CuZnGa₃ (space group #2) | DFT (r2SCAN) | minimum Cu–Ga interatomic distance: 2.38 Å | minimum Zn–Ga interatomic distance: 2.45 Å